## non-crystalline InGaZnO4, O atom (neighbours Ga at 1.94 Å (which has 5 O), Zn at 1.97 Å (4 O), In at 2.20 Å (5 O), In at 2.33 Å (4 O); 2.62 Å from the defect) at an O vacancy with one H 2.5 Å away (charge 0; as H on metal; the missing O was bonded to 2 In and 2 Zn; the metals nearest to the vacant site are In at 2.3 Å, Zn at 2.4 Å, Zn at 2.4 Å, In at 2.8 Å and Zn at 2.9 Å)
DFT-r2SCAN results
remark: a learned potential made the glass; it may ionize in a larger cell; this form is never the stable one in HSE06
atomic s spin population ρs in the PAW sphere: 0.010 electrons
p-projected spin density integrated over the atomic PAW sphere: 0.037 electrons

## amorphous multicomponent oxide with In, Ga and Zn cations in a mole ratio of 2:1:1, O atom (neighbours Zn at 1.93 Å (which has 3 O), In at 2.07 Å (4 O), In at 2.14 Å (6 O); 2.59 Å from the defect) at an O vacancy with one H 2.0 Å away (charge 0; as H on metal; the missing O was bonded to 1 In, 1 Ga and 1 Zn; the metals nearest to the vacant site are Ga at 1.7 Å, In at 2.3 Å, Zn at 2.6 Å, Zn at 2.9 Å and Ga at 3.4 Å)
HSE06 on r2SCAN geometries results
remark: a learned potential made the glass; this form is never the stable one in HSE06
atomic s spin population ρs in the PAW sphere: 0.003 electrons
p-projected spin density integrated over the atomic PAW sphere: 0.056 electrons

## non-crystalline In-Ga oxide of metal composition In:Ga = 1:2, Ga atom (neighbours O at 1.85, 1.91, 1.99 and 2.07 Å; nearest metal Ga at 2.63 Å; 1.87 Å from the defect) with the most spin in its sphere at an O vacancy holding one H (charge 0; as H on metal; the missing O was bonded to 3 Ga; nearest metals Ga at 1.6 Å, Ga at 1.9 Å, Ga at 2.3 Å, In at 3.3 Å and In at 3.7 Å)
HSE06 on r2SCAN geometries results
remark: a learned potential made the glass; it may ionize in a larger cell; this form is never the stable one in HSE06
atomic s spin population ρs in the PAW sphere: 0.096 electrons
p-projected spin density integrated over the atomic PAW sphere: 0.082 electrons
atomic d spin population ρd within the PAW radius: 0.014 electrons

## amorphous In-Ga-Zn oxide (In:Ga:Zn = 1:1:2), In atom (neighbours O at 2.07, 2.11, 2.12, 2.14 and 2.53 Å; nearest metal Ga at 3.05 Å; 4.14 Å from the defect) at an O vacancy with one H 2.1 Å away (charge 0; as H on metal; the missing O was bonded to 1 In, 1 Ga and 2 Zn; the metals nearest to the vacant site are Zn at 1.6 Å, Zn at 1.9 Å, In at 2.2 Å, Ga at 3.0 Å and Ga at 3.5 Å)
HSE06 on r2SCAN geometries results
remark: a learned potential made the glass; it may ionize in a larger cell; this form is never the stable one in HSE06
atomic s spin population ρs in the PAW sphere: 0.003 electrons
p-projected spin density integrated over the atomic PAW sphere: 0.001 electrons
atomic d spin population ρd within the PAW radius: 0.000 electrons

## amorphous multicomponent oxide with In, Ga and Zn cations in a mole ratio of 2:1:3, O atom (neighbours Zn at 1.96 Å (which has 3 O), Zn at 2.01 Å (4 O), In at 2.21 Å (5 O), In at 2.23 Å (5 O); 3.14 Å from the defect) at an O vacancy with one H 3.5 Å away (charge 0; as H on metal; the missing O was bonded to 1 Ga and 3 Zn; the metals nearest to the vacant site are Zn at 1.6 Å, Zn at 2.0 Å, Zn at 2.0 Å, Zn at 2.2 Å and Zn at 3.2 Å)
HSE06 on r2SCAN geometries results
remark: a learned potential made the glass; this form is never the stable one in HSE06
atomic s spin population ρs in the PAW sphere: 0.006 electrons
p-projected spin density integrated over the atomic PAW sphere: 0.046 electrons

## amorphous multicomponent oxide with In, Ga and Zn cations in a mole ratio of 1:1:4, H atom (neighbours Zn at 1.64 Å (which has 3 O), Zn at 1.73 Å (4 O); nearest O at 2.68 and 2.73 Å) at an O vacancy with one H 2.2 Å away (charge 0; as H on metal; the missing O was bonded to 4 Zn; the metals nearest to the vacant site are Zn at 1.5 Å, Zn at 2.3 Å, Zn at 2.9 Å, Zn at 3.1 Å and Zn at 3.2 Å)
DFT-r2SCAN results
remark: a learned potential made the glass; it may ionize in a larger cell; this form is never the stable one in HSE06
atomic s spin population ρs in the PAW sphere: 0.006 electrons

## non-crystalline In-Zn oxide of metal composition In:Zn = 1:3, Zn atom (neighbours O at 1.96, 1.97 and 2.10 Å; nearest metal In at 2.96 Å; 5.23 Å from the defect) at an O vacancy holding one H (charge 0; as H on metal; the missing O was bonded to 2 In and 2 Zn; nearest metals In at 2.0 Å, Zn at 2.1 Å, Zn at 2.3 Å, In at 2.6 Å and Zn at 2.7 Å)
DFT-r2SCAN results
remark: a learned potential made the glass; it may ionize in a larger cell; this form is never the stable one in HSE06
atomic s spin population ρs in the PAW sphere: 0.048 electrons
p-projected spin density integrated over the atomic PAW sphere: 0.033 electrons
atomic d spin population ρd within the PAW radius: 0.009 electrons

## non-crystalline In-Zn oxide of metal composition In:Zn = 1:1, In atom (neighbours O at 2.05, 2.13 and 2.21 Å; nearest metal Zn at 2.95 Å; 2.86 Å from the defect) with the most spin in its sphere at an O vacancy holding one H (charge 0; as H on metal; the missing O was bonded to 2 In and 1 Zn; nearest metals Zn at 1.9 Å, In at 2.1 Å, In at 2.9 Å, In at 3.2 Å and In at 3.4 Å)
HSE06 on r2SCAN geometries results
remark: a learned potential made the glass; it may ionize in a larger cell; this form is never the stable one in HSE06
atomic s spin population ρs in the PAW sphere: 0.260 electrons
p-projected spin density integrated over the atomic PAW sphere: 0.095 electrons
atomic d spin population ρd within the PAW radius: -0.004 electrons